Calculated properties

With r2SCAN with HSE06 band edges, we obtain for H on N's site in alpha-Si3N4 (space group P31c) (on the 2a site with 3 Si neighbours at a mean 1.73 Å) (remark: a further charge may be stable) a most positive stable charge of 2 e.

With DD-RSH-CAM, we obtain for a fluorine-for-antimony substitution in Al1 Sb1 a most positive stable charge of 2 e and a lowest stable charge state q of -2 e.

With r2SCAN+rVV10 with HSE06 band edges, we obtain for an erbium-for-boron substitution in h-BN a most positive stable charge of 1 e and a lowest stable charge state q of -1 e.

Calculations on As on Si's site in zinc-blende GeSi (space group F-43m) with r2SCAN with HSE06 band edges (remark: a further charge may be stable; this method missed its lab check) yield a most positive stable charge of 1 e and a lowest stable charge state q of 0.00 e.

Calculations on a tungsten-for-lithium substitution in ferroelectric LiNbO₃ (space group No. 161) with r2SCAN with HSE06 band edges (remark: a further charge may be stable) yield a most positive stable charge of 5 e and a lowest stable charge state q of -1 e.

Calculations on B on W's site in 2H-WS2 (space group P63/mmc) with r2SCAN+rVV10 with HSE06 band edges (remark: this method missed its lab check) yield a most positive stable charge of 0.00 e and a lowest stable charge state q of -2 e.

With DD-RSH-CAM, we obtain for Cd on Al's site in wurtzite AlN (space group P63mc) (remark: this method missed its lab check) a most positive stable charge of 1 e and a lowest stable charge state q of -1 e.

Calculations on argon in an interstitial position in ferroelectric LiTaO₃ with DD-RSH-CAM (remark: the carriers may be the host's own; a lower state may be missing; the guest may have taken a host atom's site; this method missed its lab check) yield a most positive stable charge of 4 e and a lowest stable charge state q of 0.00 e.

With r2SCAN with HSE06 band edges, we obtain for interstitial Cr in 4H-SiC (space group P63mc) (remark: a lower state may be missing; a further charge may be stable) a most positive stable charge of 3 e and a lowest stable charge state q of 0.00 e.

With DD-RSH-CAM, we obtain for Mn on Al's site in InAl7N8 (space group Cm) (an ordered alloy, on the 4b site with 4 N neighbours at a mean 1.90 Å) (remark: a charge may not be stable; this method missed its lab check) a most positive stable charge of 2 e.

Calculations on a chlorine-for-oxygen substitution in polar orthorhombic ZrO₂ (lattice site of multiplicity 4 and Wyckoff letter a, bonded to 3 Zr and 1 O, bond lengths averaging 2.23 Å) with DD-RSH-CAM (remark: the carriers may be the host's own; a further charge may be stable; this method missed its lab check) yield a most positive stable charge of 1 e and a lowest stable charge state q of -1 e.

With r2SCAN with HSE06 band edges, we obtain for a silicon-for-indium substitution in rhombohedral Ga1 In1 O4 Zn1 (space group No. 160) (remark: a further charge may be stable; this method missed its lab check) a most positive stable charge of 1 e and a lowest stable charge state q of 0.00 e.

With DD-RSH-CAM, we obtain for a cobalt-for-molybdenum substitution in 2H-MoS₂ (space group No. 194) (remark: this method missed its lab check) a most positive stable charge of 0.00 e and a lowest stable charge state q of -2 e.

With HSE06, we obtain for potassium in an interstitial position in monoclinic O3 W1 (space group No. 14) (remark: a lower state may be missing; this method missed its lab check) a most positive stable charge of 1 e and a lowest stable charge state q of 0.00 e.

With DD-RSH-CAM, we obtain for a lanthanum-for-hafnium substitution in hafnon (HfSiO₄) (remark: this method missed its lab check) a most positive stable charge of 1 e and a lowest stable charge state q of -1 e.

With DD-RSH-CAM, we obtain for titanium in an interstitial position in FeSi-type RuSi (space group No. 198) (remark: a lower state may be missing; the guest may have taken a host atom's site; a further charge may be stable; this method missed its lab check) a most positive stable charge of 2 e.

Calculations on substitutional gadolinium in Ge with HSE06 (remark: a charge may not be stable; this method missed its lab check) yield a most positive stable charge of 1 e.

With HSE06, we obtain for a copper-for-yttrium substitution in monoclinic Al3 N4 Y1 (space group No. 8) (chemically ordered alloy) (remark: a further charge may be stable; this method missed its lab check) a most positive stable charge of 4 e and a lowest stable charge state q of -2 e.

Calculations on nickel in an interstitial position in rutile (TiO₂) with DD-RSH-CAM (remark: a lower state may be missing; a further charge may be stable; this method missed its lab check) yield a most positive stable charge of 4 e and a lowest stable charge state q of 0.00 e.

With r2SCAN+rVV10 with HSE06 band edges, we obtain for a zirconium-for-arsenic substitution in monoclinic As2 Se3 (space group No. 12) (4i site, CN = 6 (Se), mean d = 2.68 Å) (remark: this method missed its lab check) a most positive stable charge of 1 e and a lowest stable charge state q of -1 e.

With r2SCAN with HSE06 band edges, we obtain for silicon in an interstitial position in tetragonal PbTiO₃ (remark: a lower state may be missing; a further charge may be stable) a most positive stable charge of 4 e and a lowest stable charge state q of 3 e.

Calculations on chlorine in an interstitial position in 2H-MoSe₂ (space group No. 194) with DD-RSH-CAM (remark: a lower state may be missing; this method missed its lab check) yield a most positive stable charge of 1 e and a lowest stable charge state q of -1 e.

With r2SCAN with HSE06 band edges, we obtain for arsenic in an interstitial position in orthorhombic Hf1 O4 Zr1 (space group No. 65) (remark: a lower state may be missing) a most positive stable charge of 5 e.

With DD-RSH-CAM, we obtain for hydrogen in an interstitial position in rhombohedral O6 Pb2 Ti1 Zr1 (space group No. 160) (remark: a lower state may be missing; this method missed its lab check) a most positive stable charge of 1 e and a lowest stable charge state q of -1 e.

With r2SCAN with HSE06 band edges, we obtain for a molybdenum-for-tellurium substitution in α-TeO₂ (space group No. 92) a most positive stable charge of 2 e and a lowest stable charge state q of -2 e.

Calculations on interstitial Zn in Al7BN8 (space group Cm) (an ordered alloy) with r2SCAN with HSE06 band edges (remark: a lower state may be missing; a further charge may be stable) yield a most positive stable charge of 2 e and a lowest stable charge state q of 0.00 e.

Calculations on a chlorine-for-arsenic substitution in Al1 As1 with r2SCAN with HSE06 band edges (remark: a further charge may be stable) yield a most positive stable charge of 2 e and a lowest stable charge state q of 0.00 e.

With HSE06, we obtain for a zirconium-for-antimony substitution in rhombohedral Sb₂Te₃ (space group No. 166) (remark: a further charge may be stable; this method missed its lab check) a most positive stable charge of 1 e and a lowest stable charge state q of 0.00 e.

Calculations on Mg on W's site in 2H-WSe2 (space group P63/mmc) with HSE06 yield a most positive stable charge of 0.00 e and a lowest stable charge state q of -2 e.

Calculations on a manganese-for-germanium substitution in tetragonal Ge1 Si3 (space group No. 115) (chemically ordered alloy) with r2SCAN with HSE06 band edges (remark: this method missed its lab check) yield a most positive stable charge of 1 e and a lowest stable charge state q of -1 e.

With HSE06, we obtain for a zinc-for-hafnium substitution in CdI2-type HfS₂ (remark: a further charge may be stable) a most positive stable charge of 0.00 e and a lowest stable charge state q of -2 e.

With DD-RSH-CAM, we obtain for an arsenic-for-oxygen substitution in cubic Sc₂O₃ (remark: a further charge may be stable; this method missed its lab check) a most positive stable charge of 5 e and a lowest stable charge state q of -1 e.